Crystal & Space group & System & experimental value & Functional & Remark & Result \\
\hline
PtFeNi6 & Fm-3m & -0.75% biaxial strain in the (001) plane & - & DFT (PBEsol) & - & density 11.27 g/cc; average nearest-neighbour interatomic distance 2.491 Å; min. Ni–1NN distance 2.491 Å; maximum first-shell bond length around nickel 2.512 Å; out-of-plane strain normal to (001) 0.869 % \\
rhombohedral CuSbTe2 & R3m, no. 160 & - & - & DFT (PBE) & - & density 5.614 g/cc; average nearest-neighbour interatomic distance 2.708 Å; a-axis length 4.417 Å; unit cell dimension c 23.13 Å; Te-site bond distance averaged over the first neighbor shell 2.599 Å \\
VSiC2 & P3m1 & - & - & r2SCAN meta-GGA & - & density 3.945 g/cc; average nearest-neighbour interatomic distance 1.902 Å; a-axis length 3.108 Å; unit cell dimension c 15.56 Å; average distance from the V site to its 4 nearest neighbors 1.942 Å \\
orthorhombic CN2NbZr2 & Immm, no. 71 & - & - & DFT (PBE) & - & density 7.331 g/cc; average nearest-neighbour interatomic distance 2.263 Å; a-axis length 3.243 Å; cell length b 4.527 Å; unit cell dimension c 9.733 Å; average distance from the Nb site to its 6 nearest neighbors 2.278 Å \\
orthorhombic HfMoSi & Pnma, no. 62 & - & - & DFT (PBE) & - & density 10.07 g/cc; average nearest-neighbour interatomic distance 2.589 Å; a-axis length 6.959 Å; cell length b 3.494 Å; unit cell dimension c 8.202 Å; average distance from the Mo site to its 4 nearest neighbors 2.582 Å \\
tetragonal Co4FePt3 & I4/mmm, no. 139 & - & - & DFT (PBEsol) & - & density 14.57 g/cc; average nearest-neighbour interatomic distance 2.595 Å; a-axis length 5.251 Å; unit cell dimension c 7.251 Å; average distance from the Co site to its 12 nearest neighbors 2.605 Å \\
monoclinic GeO6Ti2 & C2, no. 5 & - & - & DFT (PBEsol) & doubtful & density 2.853 g/cc; a-axis length 9.251 Å; unit cell dimension c 5.951 Å; angle β between the conventional lattice vectors a and c 92.37 ° \\
tetragonal Br2GeIRb & P4/mmm, no. 123 & - & - & DFT (PBE) & - & density 3.979 g/cc; average nearest-neighbour interatomic distance 3.053 Å; a-axis length 5.554 Å; unit cell dimension c 6.018 Å; average distance from the Ge site to its 6 nearest neighbors 2.854 Å \\
YPS4 & I-4 & - & - & DFT (PBE) & - & density 2.797 g/cc; average nearest-neighbour interatomic distance 2.175 Å; a-axis length 6.312 Å; unit cell dimension c 7.395 Å; average distance from the Y site to its 4 nearest neighbors 2.726 Å \\
4H-CSi & - & started as P63mc & density 3.2 g/cm³ (4H), a = 3.073, c = 10.05 Å (4H) & DFT (PBEsol) & - & density 3.216 g/cc; average nearest-neighbour interatomic distance 1.886 Å; a-axis length 3.080 Å; unit cell dimension c 10.08 Å; minimum nearest-neighbour distance for Si 1.884 Å \\
ZrSiS4 & Cmmm & - & - & DFT (PBE) & - & density 3.385 g/cc; average nearest-neighbour interatomic distance 2.372 Å; a-axis length 8.294 Å; cell length b 8.448 Å; unit cell dimension c 3.466 Å; S-site bond distance averaged over the first neighbor shell 2.339 Å \\
tetragonal PtRu3Si5V & P4mm, no. 99 & - & - & DFT (PBE) & - & density 8.764 g/cc; average nearest-neighbour interatomic distance 2.521 Å; a-axis length 2.972 Å; unit cell dimension c 14.79 Å; average distance from the V site to its 14 nearest neighbors 2.718 Å \\